First-principles data

A 2D form of HfVS2TeSe was studied in r2SCAN+rVV10 (remark: doubtful: it includes the strain energy of another functional's geometry), where its mixing energy relative to isostructural HfVS2Te2 and HfVS2Se2 sheets equals 0.940 meV/atom.